Computed values

With r2SCAN with half a core hole, we obtain for an O atom (neighbours Ga at 1.85 Å (which has 4 O), In at 2.07 Å (4 O), In at 2.16 Å (5 O); 2.84 Å from the defect) at an O vacancy (charge +2; the missing O was bonded to 1 In, 1 Ga and 1 Zn; nearest metals Ga at 1.8 Å, Zn at 1.8 Å, In at 2.2 Å, Zn at 2.8 Å and Zn at 3.3 Å) in reduced-density amorphous InGaZnO4 (ρ = 5.53 g cm⁻³) (1 eV broadening, energies calibrated against the measured ZnO peak) (remark: such values missed their lab check; a learned potential made the glass) a rising-edge energy at 0.25 Mb in the O K-edge absorption spectrum of 531.09 eV, a center of gravity of the O K-edge absorption from 528 to 548 eV of 538.81 eV, a location of the 1st of 4 maxima in the O K-edge absorption cross-section of 533.0 eV, an absorption peak position E_peak at the O K edge (peak 2 of 4) of 538.0 eV, a position of the 3rd of 4 oxygen K-edge X-ray absorption peaks of 541.6 eV and an energy position of peak 4 of 4 in the O K-edge X-ray absorption near-edge structure of 544.4 eV.